LiYAuIn (space group F-43m)
functional: DFT-r2SCAN
directionally averaged lattice thermal conductivity κL at 300 K: 3.008 W/m·K
average lattice thermal conductivity of the isotopically pure crystal at 300 K: 3.043 W/m·K

Zr6Mn2FeRh3 (space group Cmmm)
functional: MACE-MPA-0 (machine-learned potential)
mean atomic volume: 16.9 Å³/atom

Sb6O8S (space group R-3)
functional: DD-r²SCANH
computed E_gap: 3.03 eV

Mg2AgZn2Hg (space group C2/m), (001)-plane biaxial strain: +2.25%
functional: DFT-HSE06
computed E_gap: 0.00 eV